Compound	System	Functional	Remark	Specific resistance [fΩ m²]	Mean electron reflection probability for incidence from the lower Ru [%]	R̄ for electrons incident from the upper OsAl [%]	Area-normalized Landauer conductance [×10¹⁵ S/m²]
Ru(0001)/OsAl(110) junction between hcp Ru and CsCl-type OsAl	bottom-up layer order, 10:5 surface-cell ratio, up to 2.4% applied strain, close-packed rows parallel	PBEsol + Landauer transport	the same calculation in r2SCAN missed its lab check on sharp joins of pure metals; an idealized interface	1.01	64.1	56.5	0.5976